CdHg2MgS4 in I-42m, mobile holes (h⁺)
functional: r²SCAN + SOC
remark: The undoped crystal's own electrons and holes change the coefficient by 10 μV/K or more up to 10¹⁸ per cm³ at 900 K, and the second set's often at heavier doping and lower temperature too. Those values hang on the gap, and on giving electrons and holes the same relaxation time. r2SCAN usually makes a gap too narrow. HSE06 gives these bands a gap of 1.74 eV
S (300 K, doping 1e+18 cm⁻³): 583 μV/K
S (300 K, doping 1e+19 cm⁻³): 386 μV/K
S (300 K, doping 1e+20 cm⁻³): 205 μV/K
S (300 K, doping 1e+21 cm⁻³): 77 μV/K

TiSrTeO6 in P312, mobile holes (h⁺)
functional: r²SCAN + SOC
remark: The holes are so heavy that they may hop rather than move in bands, which the calculation assumes
peak relaxation-time-normalized power factor at 300 K: 14 ×10¹⁰ W/(m K² s)
peak relaxation-time-normalized power factor at 600 K: 15 ×10¹⁰ W/(m K² s)
peak relaxation-time-normalized power factor at 900 K: 16 ×10¹⁰ W/(m K² s)

MgGeB2O6 in R-3, temperature: 300 K
functional: r2SCAN
50% thermal conductivity accumulation frequency: 129 cm-1
90% thermal conductivity accumulation frequency: 303 cm-1

FeSc2TiO6 in P1
functional: r²SCAN+U
remark: without LO-TO splitting
top zone-centre optical mode: 676 cm-1

NiSr2TeO6 in P21/c, temperature: 600 K
functional: r²SCAN+U
frequency at which the normalised accumulated lattice thermal conductivity for 100 nm crystallites reaches 50%: 71 cm-1
frequency at which the normalised accumulated lattice thermal conductivity for 100 nm crystallites reaches 90%: 431 cm-1

Cd2OS in Cm
functional: r²SCAN + SOC
remark: The undoped crystal's own electrons and holes change the coefficient by 10 μV/K or more up to 10¹⁸ per cm³ at 600 K and up to 10¹⁹ at 900 K, and the second set's often at heavier doping and lower temperature too. Those values, of which some even have their sign reversed, hang on the gap, and on giving electrons and holes the same relaxation time. r2SCAN usually makes a gap too narrow. HSE06 gives these bands a gap of 1.19 eV
intrinsic Seebeck coefficient along the direction of highest electrical conductivity at 300 K: -340 μV/K
intrinsic Seebeck coefficient along the direction of highest electrical conductivity at 600 K: -154 μV/K
intrinsic Seebeck coefficient along the direction of highest electrical conductivity at 900 K: -94 μV/K
zero-doping Seebeck coefficient at 300 K in the second most conductive principal direction: -880 μV/K
zero-doping Seebeck coefficient at 600 K in the second most conductive principal direction: -453 μV/K
zero-doping Seebeck coefficient at 900 K in the second most conductive principal direction: -317 μV/K

GaSnO4B in Pnma, mobile holes (h⁺)
functional: HSE06 + SOC
peak relaxation-time-normalized power factor at 300 K: 6.5 ×10¹⁰ W/(m K² s)
peak relaxation-time-normalized power factor at 600 K: 17 ×10¹⁰ W/(m K² s)
peak relaxation-time-normalized power factor at 900 K: 27 ×10¹⁰ W/(m K² s)

CaSrLi4Si2O8 in Pbcm
functional: r2SCAN
lithium phonon band centre: 455 cm-1
strontium phonon band centre: 130 cm-1
calcium phonon band centre: 225 cm-1
silicon phonon band centre: 585 cm-1
oxygen phonon band centre: 468 cm-1

AlCuP2Se6 in R3, temperature: 300 K
functional: r²SCAN+rVV10
median group velocity of heat-carrying phonons along the direction of highest thermal conductivity: 1.6 km/s
median τ_ph (heat carriers, highest-κ direction): 13 ps

BaTe3 in P-421m, electrons
functional: r²SCAN + SOC
remark: The undoped crystal's own electrons and holes change the coefficient by 10 μV/K or more up to 10¹⁸ per cm³ at 900 K, and the second set's often at heavier doping and lower temperature too. Those values hang on the gap, and on giving electrons and holes the same relaxation time. r2SCAN usually makes a gap too narrow. HSE06 gives these bands a gap of 1.38 eV
S (900 K, doping 1e+18 cm⁻³): -483 μV/K
S (900 K, doping 1e+19 cm⁻³): -472 μV/K
S (900 K, doping 1e+20 cm⁻³): -285 μV/K
S (900 K, doping 1e+21 cm⁻³): -123 μV/K

MgNiTi2O6 in R3
functional: r²SCAN+U
per-axis rms displacement of Mg atoms from equilibrium at 0 K: 0.050 angstrom
per-axis rms displacement of Ni atoms from equilibrium at 0 K: 0.039 angstrom
per-axis rms displacement of Ti atoms from equilibrium at 0 K: 0.038 angstrom
per-axis rms displacement of O atoms from equilibrium at 0 K: 0.052 angstrom

1T-HfSe2 in P-3m1, at 300 K
functional: r²SCAN+rVV10
third- to second-order force ratio F_3/F_2 in percent at classical thermal displacements: 17
percent of heat-carrying phonon scattering due to four-phonon processes: 6
coherence contribution to lattice thermal conductivity in percent: 1